{"formula": "Ba2MgMoO6", "sg": "Fm-3m, No. 225", "case": "Sb-for-Mg substitution, 1 in 4", "xc": "PBEsol", "remark": "doubtful: the moment doesn't fit the electron count, so bands are partly filled on this k-mesh", "net spin magnetic moment per cell [μB]": 2.484, "maximum local spin moment [μB]": 0.575}
{"formula": "chalcopyrite CuBSe2", "case": "Ru-for-Cu substitution, 1 in 8", "xc": "r²SCAN", "remark": "doubtful", "net spin magnetic moment per cell [μB]": 0.999, "maximum local spin moment [μB]": 0.682}
{"formula": "MgCdZn4S6", "sg": "P3m1, No. 156", "case": "neutral Zn vacancy (site 2 of 4), 36-atom cell", "xc": "PBEsol", "remark": "doubtful: the moment doesn't fit the electron count, so bands are partly filled on this k-mesh", "net spin magnetic moment per cell [μB]": 0.867, "maximum local spin moment [μB]": 0.111}
{"formula": "ε-FeSi", "sg": "P213", "case": "Ti substituting for Fe, 6.25% Ti", "xc": "HLE17", "remark": "doubtful", "net spin magnetic moment per cell [μB]": 11.98, "maximum local spin moment [μB]": 1.870}
{"formula": "Ga6P3As2Sb", "sg": "Pm", "case": "neutral Ga vacancy (site 1 of 6), 24-atom cell", "xc": "BEEF-vdW", "remark": "doubtful", "net spin magnetic moment per cell [μB]": 0.919}
{"formula": "Ba6Ni5O15", "sg": "R32, No. 155", "case": "Ag-for-Ni substitution (site 2 of 3), 1 in 5", "xc": "r²SCAN", "net spin magnetic moment per cell [μB]": 5.003, "maximum local spin moment [μB]": 1.806}
{"formula": "HFeO2", "sg": "P1, No. 1", "case": "Zn-for-Fe substitution (site 2 of 2), 1 in 16", "xc": "LDA+U", "net spin magnetic moment per cell [μB]": 3.997, "maximum local spin moment [μB]": 4.298}
{"formula": "tetragonal indium sulphide", "case": "Sb-for-S substitution (site 1 of 3), 1 in 24", "xc": "AM05", "remark": "doubtful", "net spin magnetic moment per cell [μB]": 0.001, "maximum local spin moment [μB]": 0.000}
{"formula": "ilmenite-type LN", "sg": "R-3, No. 148", "case": "Co-for-Li substitution, 12.5% Co", "xc": "PBEsol", "net spin magnetic moment per cell [μB]": 2, "maximum local spin moment [μB]": 1.949}
{"formula": "Ba2SrNBi", "sg": "P4/mmm, No. 123", "case": "neutral Sr vacancy, 30-atom cell", "xc": "r²SCAN", "remark": "doubtful", "net spin magnetic moment per cell [μB]": 0.500, "maximum local spin moment [μB]": 0.253}
{"formula": "double perovskite calcium orthotellurate", "case": "Ag-for-Ca substitution (6-fold site), 1 in 12", "xc": "AM05", "net spin magnetic moment per cell [μB]": 1.001, "maximum local spin moment [μB]": 0.391}
{"formula": "titanite-type CaAlSiO4F", "case": "Ge-for-Al substitution, 1 in 6", "xc": "optB88-vdW+U", "net spin magnetic moment per cell [μB]": 0.999, "maximum local spin moment [μB]": 0.370}
{"formula": "Mn2SCl2", "sg": "C2/m, No. 12", "case": "neutral S on the Cl site, 30-atom cell", "xc": "optB88-vdW", "net spin magnetic moment per cell [μB]": 1, "maximum local spin moment [μB]": 4.455}
{"formula": "BaOsCoO6", "sg": "P312, No. 149", "case": "neutral O vacancy, 27-atom cell", "xc": "r²SCAN", "remark": "doubtful", "net spin magnetic moment per cell [μB]": 1, "maximum local spin moment [μB]": 1.054}
{"formula": "BaZnCl4", "sg": "Pbcn, No. 60", "case": "neutral Cl vacancy (site 1 of 2), 24-atom cell", "xc": "SOGGA", "net spin magnetic moment per cell [μB]": 1.001, "maximum local spin moment [μB]": 0.244}
{"formula": "Y2MnS4", "sg": "I41/amd", "case": "La substituting for Y, 1 in 8", "xc": "BLYP", "net spin magnetic moment per cell [μB]": 20, "maximum local spin moment [μB]": 4.268}
{"formula": "Ge2Si", "sg": "P31m, No. 157", "case": "neutral Ge vacancy (next to 4 Ge), 36-atom cell", "xc": "B3PW91", "remark": "doubtful", "net spin magnetic moment per cell [μB]": 0.000}
{"formula": "hafnium germanate", "sg": "I4_1/a, No. 88", "case": "Au-for-Ge substitution, 1 in 4", "xc": "WC", "net spin magnetic moment per cell [μB]": 1, "maximum local spin moment [μB]": 0.364}
{"formula": "α-cobalt(II) dicyanamide", "case": "S-for-N substitution (next to 1 C), 1 in 24", "xc": "r2SCAN+rVV10", "remark": "doubtful: the cells may be in different spin or electronic states, so their differences needn't come from the stated change", "net spin magnetic moment per cell [μB]": 7, "maximum local spin moment [μB]": 2.505}
{"formula": "MnZnFe4O8", "sg": "F-43m", "case": "Pt substituting for Fe, 1 in 8", "xc": "HSE06", "net spin magnetic moment per cell [μB]": 44, "maximum local spin moment [μB]": 4.292}
{"formula": "Li2MnTeO6", "sg": "C2, No. 5", "case": "neutral H in an interstitial position, 30-atom cell", "xc": "PBEsol", "remark": "doubtful: the moment doesn't fit the electron count, so bands are partly filled on this k-mesh", "net spin magnetic moment per cell [μB]": 9.828, "maximum local spin moment [μB]": 3.161}
{"formula": "thortveitite-type YDS", "case": "W-for-Si substitution, 1 in 6", "xc": "PBEsol", "net spin magnetic moment per cell [μB]": 2, "maximum local spin moment [μB]": 0.827}
{"formula": "diamond (carbon)", "case": "substitutional Ga, 1 in 54", "xc": "v2-sregTM", "remark": "doubtful: the moment doesn't fit the electron count, so bands are partly filled on this k-mesh", "net spin magnetic moment per cell [μB]": 0.773, "maximum local spin moment [μB]": 0.133}
{"formula": "CsCrP2S7", "sg": "C2, No. 5", "case": "Cl-for-S substitution (site 1 of 4), 1 in 28", "xc": "r²SCAN", "net spin magnetic moment per cell [μB]": 11, "maximum local spin moment [μB]": 2.858}
{"formula": "cubic stannic oxide", "sg": "Pa-3, No. 205", "case": "Ir-for-Sn substitution, 1 in 8", "xc": "PBEsol+SOC", "remark": "doubtful: the moment doesn't fit the electron count, so bands are partly filled on this k-mesh", "net spin magnetic moment per cell [μB]": 0.757, "maximum local spin moment [μB]": 0.439, "largest magnitude of the atomic orbital moment μL [μB]": 0.296}
{"formula": "CsB2TaO6", "sg": "Pmn2_1, No. 31", "case": "P-for-O substitution (site 1 of 4), 1 in 24", "xc": "r2SCAN+D3(BJ)-ATM", "net spin magnetic moment per cell [μB]": 1, "maximum local spin moment [μB]": 0.508}
{"formula": "Al6PAs5", "sg": "C222", "case": "neutral As vacancy (site 3 of 3), 48-atom cell", "xc": "PBEsol", "remark": "doubtful: the moment doesn't fit the electron count, so bands are partly filled on this k-mesh", "net spin magnetic moment per cell [μB]": 0.750, "maximum local spin moment [μB]": 0.046}
{"formula": "ordered Cd0.4Hg0.6S0.6Se0.4", "sg": "Imm2, No. 44", "case": "Sb-for-Se substitution (site 2 of 2), 1 in 6", "xc": "r2SCAN+rVV10", "net spin magnetic moment per cell [μB]": 0.909, "maximum local spin moment [μB]": 0.220}
{"formula": "aluminum nitride", "case": "Ag-for-Al substitution, 1 in 36", "xc": "HSE12s", "net spin magnetic moment per cell [μB]": 2, "maximum local spin moment [μB]": 0.388}
{"formula": "gurimite (barium orthovanadate)", "case": "Zr-for-Ba substitution (6-fold site), 16.7% Zr", "xc": "r²SCAN", "net spin magnetic moment per cell [μB]": 2}
{"formula": "titania-II", "sg": "Pbcn, No. 60", "case": "Re-for-Ti substitution, 1 in 8", "xc": "r²SCAN", "net spin magnetic moment per cell [μB]": 3, "maximum local spin moment [μB]": 1.551}
{"formula": "CdGa4P4S", "sg": "Cm, No. 8", "case": "Ti-for-Ga substitution (site 2 of 4), 1 in 12", "xc": "WC", "net spin magnetic moment per cell [μB]": 1, "maximum local spin moment [μB]": 0.596}